* Al7N2P4As (R3m), on the lattice of Ga7N2P4As: GGA-PBEsol (remark: without LO-TO splitting) ω_max(Γ) 706 cm-1
* YSc2Al6 (P6/mmm, hexagonal): GGA-PBEsol (remark: without LO-TO splitting) ω_max(Γ) 420 cm-1
* LuRh2PtB (P4/mmm, tetragonal): PET-OMat-S (machine-learned potential) (remark: without LO-TO splitting) ω_max(Γ) 587 cm-1
* SrGa2P2 (P63/mmc): optPBE-vdW (remark: without LO-TO splitting) ω_max(Γ) 305 cm-1
* TaO (R-3m, rhombohedral), on the lattice of VO: rev-vdW-DF2 (remark: without LO-TO splitting) ω_max(Γ) 680 cm-1
* Ga2PN (P4/mmm, tetragonal), -1.2% biaxial strain in the (001) plane: GGA-PBEsol (remark: without LO-TO splitting) ω_max(Γ) 374 cm-1
* BiAuTe2 (R-3m, rhombohedral): r²SCAN (remark: without LO-TO splitting) ω_max(Γ) 201 cm-1
* 9R-BaSiO3, -4.5% uniaxial strain along [1-100], other dimensions held: GGA-PBEsol (remark: without LO-TO splitting) ω_max(Γ) 828 cm-1
* antiperovskite Sr3SnO (Pm-3m, cubic): MACE-MPA-0 (machine-learned potential) (remark: without LO-TO splitting) ω_max(Γ) 218 cm-1
* BaSrCa2Sb2O (I4mm, tetragonal), -2.4% biaxial strain in the (001) plane: SevenNet-0 (machine-learned potential) (remark: without LO-TO splitting) ω_max(Γ) 243 cm-1
* CdGeTeO6 (P312, trigonal): r²SCAN (remark: without LO-TO splitting) ω_max(Γ) 716 cm-1
* InNiSn (F-43m): PET-OMat-S (machine-learned potential) (remark: without LO-TO splitting) ω_max(Γ) 164 cm-1
* Lu2CuO4 (Cmce, orthorhombic): MACE-MPA-0 (machine-learned potential) (remark: without LO-TO splitting) ω_max(Γ) 653 cm-1
* TaPdCu4 (F-43m, cubic): GGA-PBEsol (remark: without LO-TO splitting) ω_max(Γ) 391 cm-1
* InAsS (P21/m, monoclinic), +2.4% uniaxial strain along [100]: r²SCAN (remark: without LO-TO splitting) ω_max(Γ) 296 cm-1
* WB2 (R-3m): GGA-PBEsol (remark: without LO-TO splitting) ω_max(Γ) 925 cm-1
* CdZnS2 (P3m1, trigonal), +1% biaxial strain in the (0001) plane: GGA-PBEsol (remark: without LO-TO splitting) ω_max(Γ) 322 cm-1
* MoPt2 (Immm, orthorhombic): optB88-vdW (remark: without LO-TO splitting) ω_max(Γ) 177 cm-1
* CuCd2InS4 (I-42m, tetragonal): SevenNet-0 (machine-learned potential) (remark: without LO-TO splitting) ω_max(Γ) 273 cm-1
* YP5 (P21/m, monoclinic), +1.6% uniaxial strain along [010]: HSE (remark: without LO-TO splitting) ω_max(Γ) 516 cm-1
* FrCs4HBr4 (I4/m, tetragonal), +3% uniaxial strain along [100]: PET-MAD-S 1.6 (machine-learned potential) (remark: without LO-TO splitting) ω_max(Γ) 392 cm-1
* K2LaYO4 (P2/m, monoclinic), +2.25% shear strain between [010] and [001]: r2SCAN+D3(BJ) (remark: without LO-TO splitting) ω_max(Γ) 492 cm-1
* V3Ni2 (I4/mmm), -1% uniaxial strain along [001]: r²SCAN (remark: without LO-TO splitting) ω_max(Γ) 323 cm-1
* RePt3 (I4/mmm, tetragonal): MACE-MPA-0 (machine-learned potential) (remark: without LO-TO splitting) ω_max(Γ) 165 cm-1